Computed values

| compound | space group | theory | result | measured |
|---|---|---|---|---|
| La3AlCrSe7 | P1 | HSE06 | calculated smallest direct gap 1.83 eV | - |
| BaZn(SeO3)2 | P21/c | HSE06 | calculated smallest direct gap 5.76 eV; calculated band gap with SOC 5.72 eV | BaZn(SeO3)2 (phase not stated): optical gap = 3.8 eV (monoclinic) |
| Br₈CdFe₂Rb | C2/m, No. 12 | HSE06 | calculated smallest direct gap 0.69 eV | - |
| Ba3As2S8 | P21/c | HSE06 | calculated smallest direct gap 2.58 eV; calculated band gap with SOC 2.58 eV | - |
| Hf₂N₂O | P1, No. 1 | HSE06 | calculated smallest direct gap 3.11 eV; calculated band gap with SOC 3.02 eV; calculated lowest direct energy gap with spin–orbit effects 3.11 eV | - |
| rhombohedral perovskite CuLaO₃ | - | GW (G0W0@r²SCAN) | calculated smallest direct gap 1.66 eV; VBM quasiparticle weight Z 0.66; quasiparticle renormalization factor Z at the CBM 0.64 | - |
| AcFeHfO₅ | C2/c, No. 15 | HSE06 | calculated smallest direct gap 4.43 eV; calculated band gap with SOC 4.41 eV | - |
| BaCrLa₂O₅ | Immm, No. 71 | HSE06 | calculated smallest direct gap 1.28 eV | - |
| Ce₃O₇Zr | Cmcm, No. 63 | HSE06 | calculated smallest direct gap 0.42 eV | - |
| K₂NbO₄Tl | Fmm2, No. 42 | HSE06 | calculated smallest direct gap 4.44 eV; calculated band gap with SOC 3.69 eV; calculated lowest direct energy gap with spin–orbit effects 4.16 eV | - |
| AgBr₅Tc | C2/c, No. 15 | r²SCAN+rVV10 | calculated smallest direct gap 0.82 eV | - |
| C2H5Cl3O | Pca21 | HSE06 | calculated smallest direct gap 6.26 eV; calculated band gap with SOC 6.22 eV | - |
| Cl₅CuHgRb₂ | Cmc2₁, No. 36 | r²SCAN+rVV10 | calculated smallest direct gap 0.69 eV; calculated band gap with SOC 0.62 eV | - |
| GaNaNbO₁₂P₃ | R3c, No. 161 | HSE06 | calculated smallest direct gap 4.27 eV; calculated band gap with SOC 4.26 eV | - |
| Mg(VO)₂(PO₄)₂·4H₂O | I4/m, No. 87 | r²SCAN+U | calculated smallest direct gap 2.32 eV | - |
| FrLiTe₂Zn | I4̄m2, No. 119 | HSE06 | calculated smallest direct gap 2.29 eV; calculated band gap with SOC 1.96 eV; calculated lowest direct energy gap with spin–orbit effects 1.96 eV | - |